First-principles data

[BEEF-vdW] YMnB₄ (Pbam): D(E) averaged from about 0.4 eV below to about 0.4 eV above EF = 0.299 states/eV per atom, electron spin polarization in an energy window around EF = 3.43 %, largest atomic spin magnetic moment = 0.993 Bohr magnetons